First-principles data

A Ga atom (neighbours O at 1.81, 1.82, 1.86 and 1.88 Å; nearest metal Zn at 2.87 Å; 4.73 Å from the defect) at an O vacancy holding one H (charge 0; as H on metal; the missing O was bonded to 1 Ga and 2 Zn; nearest metals Ga at 1.8 Å, Zn at 1.9 Å, Zn at 1.9 Å, Zn at 3.2 Å and Zn at 3.3 Å) in amorphous Ga-Zn mixed oxide with a molar Ga-to-Zn ratio of 1:5 was studied in LAK on r²SCAN geometries (remark: not checked against measurements; a learned potential made the glass; it may ionize in a larger cell; the isotropic part lacks core polarization; this form is never the stable one in HSE06), where its a_iso for ⁶⁹Ga equals 39.9 MHz, its principal hyperfine parameter Aii(⁶⁹Ga), smallest by absolute value equals 38.1 MHz, its ⁶⁹Ga hyperfine tensor eigenvalue of second-largest magnitude equals 38.5 MHz and its largest-magnitude ⁶⁹Ga A-tensor principal component equals 43.2 MHz.
A Ga atom (neighbours O at 1.83, 1.89, 1.97, 1.99 and 2.02 Å; nearest metal Ga at 2.81 Å; 6.76 Å from the defect) at an O vacancy holding one H (charge 0; as H on metal; the missing O was bonded to 2 Ga and 1 Zn; nearest metals Zn at 1.8 Å, Ga at 2.0 Å, Ga at 2.8 Å, Ga at 3.7 Å and Ga at 4.0 Å) in amorphous InGaZnO4 of low density (5.24 g/cm³) was studied in r2SCAN meta-GGA (remark: not checked against measurements; a learned potential made the glass; this method's Ga and In couplings were 30 to 70% too small in two measured radicals; the isotropic part lacks core polarization; this form is never the stable one in HSE06), where its a_iso for ⁶⁹Ga equals 61.6 MHz, its principal hyperfine parameter Aii(⁶⁹Ga), smallest by absolute value equals 59.3 MHz, its ⁶⁹Ga hyperfine tensor eigenvalue of second-largest magnitude equals 60.1 MHz and its largest-magnitude ⁶⁹Ga A-tensor principal component equals 65.3 MHz.
A Ga atom (neighbours O at 1.86, 1.90, 1.99, 2.11, 2.22 and 2.22 Å; nearest metal Ga at 2.89 Å; 5.14 Å from the defect) at an O vacancy holding one H (charge 0; as H on metal; the missing O was bonded to 3 Ga; nearest metals Ga at 2.0 Å, Ga at 2.0 Å, Ga at 2.1 Å, Ga at 3.2 Å and Ga at 3.4 Å) in amorphous Ga-Zn mixed oxide with a molar Ga-to-Zn ratio of 5:1 was studied in r2SCAN meta-GGA (remark: not checked against measurements; a learned potential made the glass; it may ionize in a larger cell; this method's Ga and In couplings were 30 to 70% too small in two measured radicals; the isotropic part lacks core polarization; this form is never the stable one in HSE06), where its a_iso for ⁶⁹Ga equals 205 MHz, its principal hyperfine parameter Aii(⁶⁹Ga), smallest by absolute value equals 201 MHz, its ⁶⁹Ga hyperfine tensor eigenvalue of second-largest magnitude equals 201 MHz and its largest-magnitude ⁶⁹Ga A-tensor principal component equals 212 MHz.
Within r2SCAN meta-GGA, a Ga atom (neighbours O at 1.82, 1.84, 1.85 and 1.91 Å; nearest metal Ga at 2.89 Å; 3.97 Å from the defect) at an O vacancy holding one H (charge 0; as H on metal; the missing O was bonded to 3 Ga; nearest metals Ga at 1.8 Å, Ga at 2.3 Å, Ga at 2.8 Å, Ga at 3.1 Å and Ga at 3.6 Å) in Ga2O3 (amorphous) (remark: not checked against measurements; a learned potential made the glass; this method's Ga and In couplings were 30 to 70% too small in two measured radicals; the isotropic part lacks core polarization; this form is never the stable one in HSE06) is found to have an a_iso for ⁶⁹Ga of 256 MHz, a principal hyperfine parameter Aii(⁶⁹Ga), smallest by absolute value of 248 MHz, a ⁶⁹Ga hyperfine tensor eigenvalue of second-largest magnitude of 248 MHz and a largest-magnitude ⁶⁹Ga A-tensor principal component of 272 MHz.
Within LAK on r²SCAN geometries, a Ga atom (neighbours O at 1.84, 1.87, 1.89 and 1.89 Å; nearest metal Ga at 3.14 Å; 2.99 Å from the defect) at an O vacancy holding one H (charge 0; as H on metal; the missing O was bonded to 2 Ga and 1 Zn; nearest metals Ga at 1.6 Å, Zn at 1.8 Å, Ga at 3.0 Å, Zn at 3.3 Å and Ga at 3.4 Å) in amorphous Ga-Zn mixed oxide with a molar Ga-to-Zn ratio of 2:1 (remark: not checked against measurements; a learned potential made the glass; the isotropic part lacks core polarization; this form is never the stable one in HSE06) is found to have an a_iso for ⁶⁹Ga of 84.0 MHz, a principal hyperfine parameter Aii(⁶⁹Ga), smallest by absolute value of 79.0 MHz, a ⁶⁹Ga hyperfine tensor eigenvalue of second-largest magnitude of 80.0 MHz and a largest-magnitude ⁶⁹Ga A-tensor principal component of 93.0 MHz.
A Ga atom (neighbours O at 1.82, 1.86 and 1.95 Å; nearest metal Zn at 2.62 Å; 3.17 Å from the defect) with the most spin in its sphere at an O vacancy holding one H (charge 0; as H on metal; the missing O was bonded to 1 In, 1 Ga and 1 Zn; nearest metals Zn at 2.3 Å, Ga at 2.4 Å, In at 2.6 Å, Ga at 2.9 Å and Zn at 3.1 Å) in amorphous In-Ga-Zn oxide (In:Ga:Zn = 1:4:1) was studied in LAK on r²SCAN geometries (remark: not checked against measurements; a learned potential made the glass; the isotropic part lacks core polarization; this form is never the stable one in HSE06), where its a_iso for ⁶⁹Ga equals 2422 MHz, its principal hyperfine parameter Aii(⁶⁹Ga), smallest by absolute value equals 2350 MHz, its ⁶⁹Ga hyperfine tensor eigenvalue of second-largest magnitude equals 2357 MHz and its largest-magnitude ⁶⁹Ga A-tensor principal component equals 2559 MHz.
A Ga atom (neighbours O at 1.82, 1.89 and 1.93 Å; nearest metal Zn at 2.72 Å; 2.33 Å from the defect) with the most spin in its sphere at an O vacancy holding one H (charge 0; as H on metal; the missing O was bonded to 1 In, 2 Ga and 1 Zn; nearest metals Zn at 1.7 Å, Ga at 1.9 Å, Ga at 2.3 Å, In at 2.7 Å and Ga at 3.2 Å) in amorphous oxide with a metal composition of In:Ga:Zn = 1:3:6 was studied in LAK on r²SCAN geometries (remark: not checked against measurements; a learned potential made the glass; it may ionize in a larger cell; the isotropic part lacks core polarization; this form is never the stable one in HSE06), where its a_iso for ⁶⁹Ga equals 2273 MHz, its principal hyperfine parameter Aii(⁶⁹Ga), smallest by absolute value equals 2207 MHz, its ⁶⁹Ga hyperfine tensor eigenvalue of second-largest magnitude equals 2212 MHz and its largest-magnitude ⁶⁹Ga A-tensor principal component equals 2402 MHz.
Within r2SCAN meta-GGA, a Ga atom (neighbours O at 1.84, 1.86 and 1.90 Å; nearest metal Zn at 3.14 Å; 1.94 Å from the defect) with the most spin in its sphere at an O vacancy holding one H (charge 0; as H on metal; the missing O was bonded to 1 In, 1 Ga and 2 Zn; nearest metals Zn at 1.8 Å, Ga at 1.9 Å, Zn at 2.1 Å, In at 2.6 Å and Zn at 3.3 Å) in amorphous oxide with a metal composition of In:Ga:Zn = 4:2:3 (remark: not checked against measurements; a learned potential made the glass; it may ionize in a larger cell; this method's Ga and In couplings were 30 to 70% too small in two measured radicals; the isotropic part lacks core polarization; this form is never the stable one in HSE06) is found to have an a_iso for ⁶⁹Ga of 2290 MHz, a principal hyperfine parameter Aii(⁶⁹Ga), smallest by absolute value of 2235 MHz, a ⁶⁹Ga hyperfine tensor eigenvalue of second-largest magnitude of 2236 MHz and a largest-magnitude ⁶⁹Ga A-tensor principal component of 2400 MHz.
A Ga atom (neighbours O at 1.82, 1.87, 1.88 and 1.89 Å; nearest metal Ga at 2.89 Å; 6.57 Å from the defect) at an O vacancy holding one H (charge 0; as H on metal; the missing O was bonded to 1 In and 2 Ga; nearest metals Ga at 1.8 Å, Ga at 2.2 Å, In at 2.2 Å, Ga at 2.9 Å and Ga at 3.3 Å) in amorphous In-Ga mixed oxide with a molar In-to-Ga ratio of 1:5 was studied in HSE06 on r²SCAN geometries (remark: not checked against measurements; a learned potential made the glass; it may ionize in a larger cell; this method's Ga and In couplings were 30 to 70% too small in two measured radicals; the isotropic part lacks core polarization; this form is never the stable one in HSE06), where its a_iso for ⁶⁹Ga equals 111 MHz, its principal hyperfine parameter Aii(⁶⁹Ga), smallest by absolute value equals 108 MHz, its ⁶⁹Ga hyperfine tensor eigenvalue of second-largest magnitude equals 108 MHz and its largest-magnitude ⁶⁹Ga A-tensor principal component equals 116 MHz.
A Ga atom (neighbours O at 1.83, 1.86, 1.88 and 1.89 Å; nearest metal Ga at 2.71 Å; 2.32 Å from the defect) at an O vacancy holding one H (charge 0; as H on metal; the missing O was bonded to 3 Ga; nearest metals Ga at 1.7 Å, Ga at 1.9 Å, Ga at 2.3 Å, Zn at 3.4 Å and Zn at 3.7 Å) in amorphous Ga-Zn mixed oxide with a molar Ga-to-Zn ratio of 1:2 was studied in HSE06 on r²SCAN geometries (remark: not checked against measurements; a learned potential made the glass; it may ionize in a larger cell; this method's Ga and In couplings were 30 to 70% too small in two measured radicals; the isotropic part lacks core polarization; this form is never the stable one in HSE06), where its a_iso for ⁶⁹Ga equals 98.0 MHz, its principal hyperfine parameter Aii(⁶⁹Ga), smallest by absolute value equals 92.0 MHz, its ⁶⁹Ga hyperfine tensor eigenvalue of second-largest magnitude equals 94.0 MHz and its largest-magnitude ⁶⁹Ga A-tensor principal component equals 109 MHz.
A Ga atom (neighbours O at 1.80, 1.85 and 1.86 Å; nearest metal Zn at 2.81 Å; 1.59 Å from the defect) with the most spin in its sphere at an O vacancy with one H 2.0 Å away (charge 0; as H on metal; the missing O was bonded to 2 Ga and 1 Zn; the metals nearest to the vacant site are Ga at 1.6 Å, Zn at 2.1 Å, Ga at 2.3 Å, Ga at 3.1 Å and Zn at 3.1 Å) in amorphous oxide with a metal composition of In:Ga:Zn = 1:2:1 was studied in LAK on r²SCAN geometries (remark: not checked against measurements; a learned potential made the glass; the isotropic part lacks core polarization; this form is never the stable one in HSE06), where its a_iso for ⁶⁹Ga equals 1490 MHz, its principal hyperfine parameter Aii(⁶⁹Ga), smallest by absolute value equals 1413 MHz, its ⁶⁹Ga hyperfine tensor eigenvalue of second-largest magnitude equals 1416 MHz and its largest-magnitude ⁶⁹Ga A-tensor principal component equals 1642 MHz.
Within r2SCAN meta-GGA, a Ga atom (neighbours O at 1.86, 1.88, 1.94 and 2.30 Å; nearest metal Ga at 2.97 Å; 1.69 Å from the defect) with the most spin in its sphere at an O vacancy with one H 2.7 Å away (charge 0; as H on metal; the missing O was bonded to 1 In, 1 Ga and 2 Zn; the metals nearest to the vacant site are Ga at 1.7 Å, In at 2.0 Å, Zn at 2.8 Å, Zn at 3.0 Å and Zn at 3.0 Å) in amorphous oxide with a metal composition of In:Ga:Zn = 3:1:2 (remark: not checked against measurements; a learned potential made the glass; it may ionize in a larger cell; this method's Ga and In couplings were 30 to 70% too small in two measured radicals; the isotropic part lacks core polarization; this form is never the stable one in HSE06) is found to have an a_iso for ⁶⁹Ga of 1814 MHz, a principal hyperfine parameter Aii(⁶⁹Ga), smallest by absolute value of 1749 MHz, a ⁶⁹Ga hyperfine tensor eigenvalue of second-largest magnitude of 1751 MHz and a largest-magnitude ⁶⁹Ga A-tensor principal component of 1941 MHz.